Computed values

formula	space group	system	theory	remark	surface energy [J/m²]
Tb3Pd3Ga8	Imm2	(132) surface plane	r2SCAN	-	1.1
SrPa2O6	P-31m	(0001) surface plane	r2SCAN	-	0.5
SrYMgTaO6	P21	(110) surface plane	r2SCAN	may be polar	1.4
V6MoSe14	P63/m	(0001) surface	r²SCAN+D4	-	0.1
MnCoSi2	P21	(210) surface plane	r2SCAN	-	1.9
Li3TaSe4	C2/c	(10-1) surface plane	r²SCAN+rVV10	-	0.4
Sc3AsS3	Pm-3m	(111) surface plane	r2SCAN	-	0.9
Mg16TcSb7N24	Pm	(10-1) surface	r2SCAN	-	1.3
Mg2HgSe3	Cc	(101) surface	r²SCAN+rVV10	-	0.5
KW7N12	P-31m	(0001) surface plane	r²SCAN+rVV10	-	0.5
rubidium metasilicate (Rb2SiO3)	Cmce	(010) surface plane	r2SCAN	-	0.2
CsThPa2O3N3	C2/m	(001) surface	r²SCAN+rVV10	-	0.4